Simulation summary

We ran r2SCAN on an O atom (neighbours Ga at 1.79 Å (which has 4 O), In at 2.08 Å (5 O), In at 2.11 Å (6 O)) in a-InGaZnO (In:Ga:Zn = 2:3:1) (defect-free, melt-quenched sample 8) (remark: not checked against measurements; a learned potential made the glass) and found that its initial-state O 1s binding-energy shift (relative to its element's mean in the defect-free film) is -0.03 eV.
We ran r2SCAN on an O atom (bonded to 1 In, 1 Ga and 2 Zn; 2.81 Å from the defect) at an O vacancy (charge +2; the missing O was bonded to 2 In and 1 Zn; nearest metals In at 2.3 Å, In at 2.5 Å, Zn at 2.8 Å, Ga at 2.9 Å and Ga at 3.0 Å) in a-InGaZnO (In:Ga:Zn = 2:1:3) (remark: not checked against measurements; a learned potential made the glass; without the cell's charged background, about 0.2 eV higher per unit of positive charge; with the core hole its sign may differ) and found that its initial-state O 1s binding-energy shift (relative to its element's mean in the defect-free film) is -0.39 eV and its initial-state O 1s binding-energy shift (relative to the same atom without the defect) is 0.06 eV.
We ran r2SCAN on an O atom (bonded to 1 In and 2 Ga; 2.91 Å from the defect) at interstitial H (charge -1; as H on metal; nearest metals In at 1.7 Å, In at 2.3 Å, Ga at 3.0 Å, In at 3.1 Å and Ga at 3.1 Å) in amorphous In-Ga oxide (In:Ga = 1:2) (remark: not checked against measurements; a learned potential made the glass; usually not the lowest form at this charge; without the cell's charged background, about 0.2 eV higher per unit of positive charge; with the core hole its sign may differ) and found that its initial-state O 1s binding-energy shift (relative to its element's mean in the defect-free film) is 0.07 eV and its initial-state O 1s binding-energy shift (relative to the same atom without the defect) is 0.08 eV.
When an O atom (bonded to 3 In and 1 Ga; 2.77 Å from the defect) at an O vacancy with one H 3.6 Å away (charge -1; as H on metal; the missing O was bonded to 2 In and 1 Ga; the metals nearest to the vacant site are Zn at 1.5 Å, In at 1.9 Å, Zn at 2.1 Å, Zn at 2.6 Å and Ga at 3.0 Å) in amorphous InGaZnO4 quenched at 270 K/ps is calculated with r2SCAN (remark: not checked against measurements; a learned potential made the glass; metals trap two of the electrons, and in HSE06 such forms are almost never as stable as charge +1; includes a lasting rearrangement of the glass; without the cell's charged background, about 0.2 eV higher per unit of positive charge; with the core hole its sign may differ), the initial-state O 1s binding-energy shift (relative to its element's mean in the defect-free film) is 0.41 eV and the initial-state O 1s binding-energy shift (relative to the same atom without the defect) is 0.01 eV.
When an O atom (bonded to 2 In and 2 Zn; 2.86 Å from the defect) at an O vacancy holding one H (charge +1; as H on metal; the missing O was bonded to 1 In and 2 Zn; nearest metals Zn at 1.8 Å, Zn at 1.9 Å, In at 2.0 Å, In at 3.2 Å and In at 3.7 Å) in amorphous In-Zn mixed oxide with a molar In-to-Zn ratio of 5:1 is calculated with r2SCAN (remark: not checked against measurements; a learned potential made the glass; without the cell's charged background, about 0.2 eV higher per unit of positive charge; with the core hole its sign may differ), the initial-state O 1s binding-energy shift (relative to its element's mean in the defect-free film) is -0.11 eV and the initial-state O 1s binding-energy shift (relative to the same atom without the defect) is 0.16 eV.
When interstitial H (charge -1; with two electrons trapped on metals) in amorphous In-Ga mixed oxide with a molar In-to-Ga ratio of 3:1 is calculated with r2SCAN (remark: not checked against measurements; a learned potential made the glass; without the cell's charged background, about 0.2 eV higher per unit of positive charge; with the core hole its sign may differ; most sites may ionize in a larger cell; some sites aren't minima in HSE06; some sites include a lasting rearrangement of the glass; most sites are probably less stable than at charge +1), the initial-state O 1s binding-energy shift (averaged over the O other than a hydroxyl's within 4 Å of the defect, relative to the same atoms without it, mean over 32 sites) is -0.04 eV, the initial-state O 1s binding-energy shift (averaged over the O other than a hydroxyl's within 4 Å of the defect, relative to the same atoms without it, lowest of 32 sites) is -0.29 eV and the initial-state O 1s binding-energy shift (averaged over the O other than a hydroxyl's within 4 Å of the defect, relative to the same atoms without it, highest of 32 sites) is 0.18 eV.
We ran r2SCAN on an O atom (bonded to 1 In and 3 Zn; 3.07 Å from the defect) at an O vacancy (charge +2; the missing O was bonded to 2 In and 2 Zn; nearest metals In at 2.4 Å, Zn at 2.5 Å, Zn at 2.7 Å, In at 2.8 Å and Zn at 2.9 Å) in amorphous In-Zn mixed oxide with a molar In-to-Zn ratio of 1:2 (remark: not checked against measurements; a learned potential made the glass; includes a lasting rearrangement of the glass; without the cell's charged background, about 0.2 eV higher per unit of positive charge; with the core hole its sign may differ) and found that its initial-state O 1s binding-energy shift (relative to its element's mean in the defect-free film) is -0.27 eV and its initial-state O 1s binding-energy shift (relative to the same atom without the defect) is 0.02 eV.
When an O atom (bonded to 4 In; 2.68 Å from the defect) at an O vacancy holding two H (charge 0; as two H on metals; the missing O was bonded to 3 In; nearest metals In at 2.1 Å, In at 2.2 Å, In at 2.2 Å, In at 3.0 Å and In at 3.4 Å) in a-InGaZnO (In:Ga:Zn = 4:1:1) is calculated with r2SCAN (remark: not checked against measurements; a learned potential made the glass; with the core hole its sign may differ), the initial-state O 1s binding-energy shift (relative to its element's mean in the defect-free film) is 0.13 eV and the initial-state O 1s binding-energy shift (relative to the same atom without the defect) is 0.08 eV.
We ran r2SCAN on an O atom (bonded to 3 In and 1 Ga; 2.61 Å from the defect) at an O vacancy (charge +2; the missing O was bonded to 3 In and 1 Ga; nearest metals In at 2.1 Å, Ga at 2.2 Å, In at 2.3 Å, In at 2.6 Å and Ga at 3.4 Å) in amorphous In-Ga mixed oxide with a molar In-to-Ga ratio of 1:1 (remark: not checked against measurements; a learned potential made the glass; without the cell's charged background, about 0.2 eV higher per unit of positive charge; with the core hole its sign may differ) and found that its initial-state O 1s binding-energy shift (relative to its element's mean in the defect-free film) is 0.50 eV and its initial-state O 1s binding-energy shift (relative to the same atom without the defect) is 0.40 eV.
When an O atom (bonded to 1 In and 2 Ga; 2.91 Å from the defect) at an O vacancy (charge 0; the missing O was bonded to 1 In, 2 Ga and 1 Zn; nearest metals Ga at 1.5 Å, Zn at 1.8 Å, In at 2.3 Å, Ga at 2.8 Å and Zn at 3.1 Å) in a-InGaZnO (In:Ga:Zn = 1:4:1) is calculated with r2SCAN (remark: not checked against measurements; a learned potential made the glass; with the core hole its sign may differ), the initial-state O 1s binding-energy shift (relative to its element's mean in the defect-free film) is 0.28 eV and the initial-state O 1s binding-energy shift (relative to the same atom without the defect) is 0.36 eV.
We ran r2SCAN on an O atom (bonded to 4 In; 3.66 Å from the defect) at an O vacancy holding one H (charge +1; as H on metal; the missing O was bonded to 3 In and 1 Ga; nearest metals In at 2.2 Å, In at 2.2 Å, In at 2.2 Å, Ga at 2.3 Å and Ga at 4.0 Å) in amorphous In-Ga mixed oxide with a molar In-to-Ga ratio of 2:1 (remark: not checked against measurements; a learned potential made the glass; without the cell's charged background, about 0.2 eV higher per unit of positive charge; with the core hole its sign may differ) and found that its initial-state O 1s binding-energy shift (relative to its element's mean in the defect-free film) is -0.14 eV and its initial-state O 1s binding-energy shift (relative to the same atom without the defect) is -0.04 eV.
When an O atom (bonded to 2 Ga and 1 Zn; to 2 Ga without the defect; 3.32 Å from the defect) at an O vacancy holding one H (charge +1; as H on metal; the missing O was bonded to 2 Ga and 1 Zn; nearest metals Ga at 2.1 Å, Zn at 2.4 Å, Ga at 2.5 Å, Ga at 2.6 Å and Zn at 3.2 Å) in amorphous Ga-Zn mixed oxide with a molar Ga-to-Zn ratio of 2:1 is calculated with r2SCAN (remark: not checked against measurements; a learned potential made the glass; without the cell's charged background, about 0.2 eV higher per unit of positive charge; with the core hole its sign may differ), the initial-state O 1s binding-energy shift (relative to its element's mean in the defect-free film) is -0.08 eV and the initial-state O 1s binding-energy shift (relative to the same atom without the defect) is 0.34 eV.